Simulation summary

According to r2SCAN+rVV10, triclinic Ga3OCl4 (P-1) has a shear modulus of 10 GPa and a Young's modulus of 25 GPa.